Crystal, System, Functional, Shortest Ti–Cl bond length [Å], Greatest distance from Ti to a bonded Cl atom [Å], Shortest Ti–OH bond length [Å], Longest Ti–OH bond length [Å], Length of the shortest Ti–OH₂ bond [Å], Ti–H2O bond length (max) [Å]
[TiCl₂(OH)₂(H₂O)₂]- in aqueous media, "spin-1/2, in a distorted octahedral environment", B3LYP-D4/C-PCM with no outer waters, 2.497, 2.512, 1.880, 1.945, 2.320, 2.331